First-principles data

1. monoclinic MgCaBa$_{2}$N$_{8}$ (C2): DFT (LDA) (remark: doubtful: it includes the strain energy of another functional's geometry) enthalpy of mixing ΔH$_{mix}$ from the C2 end members BaCaN$_{4}$ and BaMgN$_{4}$ 32.30 meV/atom